formula & system & method & remark & ⁷¹Ga NMR quadrupolar coupling parameter C_Q [MHz] \\
\hline
a-InGaZnO$_{4}$ model prepared by cooling at 270 K/ps & Ga atom (bonded to 4 O; 3.32 Å from the defect) at an O vacancy (charge +2; the missing O was bonded to 1 In, 1 Ga and 2 Zn; nearest metals Ga at 2.2 Å, In at 2.4 Å, Zn at 2.7 Å, Zn at 2.9 Å and Ga at 3.3 Å) & LAK on r²SCAN geometries & such values missed their lab check; a learned potential made the glass & 10.7 \\